First-principles data

PBEsol predicts that a (100) slab of Ba5Sr4 (space group I4/mmm) (14.3 Å slab) has an electron work function of 2.42 eV. r2SCAN predicts that a (101) slab of Nb4ZnSi (space group P4/mcc) (7.8 Å slab) has an electron work function of 4.02 eV. r2SCAN+rVV10 gives a (11-20) slab of PdNi3GeSi (space group P3m1) (4.0 Å slab) an electron work function of 4.94 eV. HSE06 predicts that a (100) slab of LaNi2GeN (space group Cmcm) (7.3 Å slab) has an electron work function of 3.60 eV. HSE06 predicts that the (110) surface of TiCoNiZn (space group F-43m) (10.2 Å film) has an electron work function of 4.49 eV. r2SCAN predicts that the (110) surface of Cr3Pd2 (space group I4/mmm) (7.8 Å film) (remark: doubtful: the cells may be in different spin or electronic states, so their differences needn't come from the stated change) has an electron work function of 4.83 eV. HSE06 predicts that a (110) slab of Ru2NiCu (space group P4/mmm) (7.2 Å slab) has an electron work function of 4.70 eV. r2SCAN+D3(BJ) gives the (11-20) surface of corundum-type V2O3 (space group R-3c) (7.2 Å film) (remark: doubtful) an electron work function of 4.18 eV. As measured, V2O3 (R-3c) has a work function of 4.9 eV (photoemission spectroscopy).